r2SCAN+rVV10 predicts that Pd2HgAgTe2 (P4mm, no. 99) has a magnetic moment of 0.00 μB/atom.